Calculated properties

According to LAK on r2SCAN geometries, Te-doped 3C-SiC (F-43m, 7.6×10²⁰ cm⁻³, 1.56% of Si sites substituted) (periodic array of neutral dopants, at the undoped r2SCAN lattice, no spin-orbit coupling) (remark: not checked against measurements) has a Fermi level position above the conduction band edge of the undoped host in the rigid-band approximation (RBA) at the same electron count of 0.627 eV and a g(E<sub>F</sub>) of the undoped host in the rigid-band model at equal electron concentration of 4e+21 per eV per cm³. According to LAK on r2SCAN geometries, Sn-doped In<sub>2</sub>O<sub>3</sub> (Ia-3, 4.8×10²⁰ cm⁻³, 1.56% of In sites substituted) (periodic array of neutral dopants, site beside 6 O, at the undoped r2SCAN lattice, site symmetry -3, no spin-orbit coupling) (remark: not checked against measurements; another form is close in energy, and other methods may prefer it) has a penetration of the Fermi level into the conduction band of the impurity-free host with as many electrons in a uniform positive background of 0.814 eV. According to r2SCAN, P6_3mc ZnO with a substitutional Ge_Zn concentration of 5.9×10²⁰ cm⁻³ (1.39% of Zn sites) (periodic array of neutral dopants, at the undoped r2SCAN lattice, no spin-orbit coupling) (remark: not checked against measurements) has a Fermi level position with respect to the conduction band edge (E<sub>F</sub> − E<sub>c</sub>) of 1.228 eV. According to r2SCAN, F-43m InP containing 6.1×10²⁰ cm⁻³ of Si_In defects (3.12% of In sites) (periodic array of neutral dopants, at the undoped r2SCAN+rVV10 lattice, no spin-orbit coupling) (remark: not checked against measurements; the sampled k-points may miss some valleys) has a penetration of the Fermi level into the conduction band of the impurity-free host with as many electrons in a uniform positive background of 0.919 eV.